{"formula": "a single Rh adatom on Pt(111)", "xc": "r²SCAN+rVV10", "d_TS(ad–Pt), shortest, lowest-barrier hop [Å]": 2.47, "z_TS − z_top(clean) for the lowest-barrier hop [Å]": 1.86, "Bader partial charge at the lowest-barrier hop's transition state [e]": 0.31, "abs(m_s) of the adatom from Hirshfeld partitioning, saddle point of the lowest-barrier hop [μ_B]": 1.48}